LaYbSe2S [Cmc21]; PBEsol; electron effective mass: 0.54 m_e
NaCdF3 [Pm-3m]; HSE06; electron effective mass: 0.50 m_e
RbCaH3 [Pm-3m], (001)-plane biaxial strain: +0.8%; r2SCAN (remark: doubtful); electron effective mass: 0.51 m_e
K2LiGaF6 [Fm-3m], pressurized to 7.5 GPa; PBEsol+D3(BJ); electron effective mass: 0.68 m_e
Pb3STeSe [C2/m], +2.4% biaxial strain in the (100) plane; r2SCAN; electron effective mass: 0.16 m_e
CI3F3Ge [C2/m]; LDA; electron effective mass: 1.14 m_e
hexagonal diamond Si, sheared by +1.5% between the [0001] and [1-100] axes; MS0 (remark: doubtful); electron effective mass: 0.29 m_e; vs observed: unstrained Si (phase not stated): electron mass 0.19 m_e (lowest value of the anisotropic mass)
LaZnNb2O7Cl [P4/mmm]; PBEsol; electron effective mass: 0.49 m_e
Mg2Zn3S2Se3 [Imm2], (010)-plane biaxial strain: +1%; PBEsol; electron effective mass: 0.15 m_e
ScAl3BN5 [Cm]; r2SCAN; electron effective mass: 0.61 m_e
Hf3SnS5Se3 [P3m1]; rev-vdW-DF2; electron effective mass: 0.52 m_e
K2NiF4-type Rb2ZnF4; SG4; electron effective mass: 0.50 m_e
CaPbP2O8 [C2/c]; PBEsol; electron effective mass: 1.00 m_e
HfSiO4 [Cmmm], +1.2% biaxial strain in the (010) plane; HSE06; electron effective mass: 0.51 m_e
Ga3Al3Sb2PAs3 [Cm]; SCAN (remark: doubtful); electron effective mass: 0.22 m_e
BaAgAsO4 [P-42c]; PBEsol; electron effective mass: 0.47 m_e
CTe2 [Pbcn], (001)-plane biaxial strain: +1.6%; LDA; electron effective mass: 0.71 m_e
AlInSi2S6 [P312]; mBJ; electron effective mass: 0.34 m_e
BaHfN2O8 [P-3]; PBEsol (remark: doubtful); electron effective mass: 3.28 m_e
LiCrSe2 [R-3m]; r2SCAN; electron effective mass: 0.84 m_e
PbGe2F6 [C2/m]; r2SCAN; electron effective mass: 0.78 m_e
low cristobalite (SiO2), sheared by +4.5% between the [001] and [100] axes; HSE06; electron effective mass: 0.55 m_e; vs observed: SiO2 (amorphous): electron mass 0.5 m_e (film, tunnelling effective mass, thermally grown thin oxide, Fowler-Nordheim tunnelling)
Sc3AlGaN5 [Imm2]; LDA; electron effective mass: 0.33 m_e
NaLiB2C2 [P-6m2], uniaxially strained by +1% along [0001]; r2SCAN; electron effective mass: 0.36 m_e
AsNS2Cl6 [Immm]; rev-vdW-DF2; electron effective mass: 0.51 m_e
SnCl3Br [Pmn21]; r2SCAN; electron effective mass: 0.97 m_e
C8H20Cl4Se2Sn [P21/c], at 2 GPa; r²SCAN+D3(BJ)-ATM; electron effective mass: 1.95 m_e
Bi2O2S [Pnnm]; N12; electron effective mass: 0.20 m_e
SnHgZn2S4 [I-42m], (001)-plane biaxial strain: -2%; PBEsol (remark: doubtful); electron effective mass: 0.35 m_e
AuCl3 [P21/c], (001)-plane biaxial strain: +1%; r²SCAN+D3(BJ); electron effective mass: 2.04 m_e
BaNiO3 [P63mc], (10-10)-plane biaxial strain: +1%; r2SCAN (remark: doubtful); electron effective mass: 1.52 m_e
BeHg3S4 [I-42m]; GLLB-SC; electron effective mass: 0.12 m_e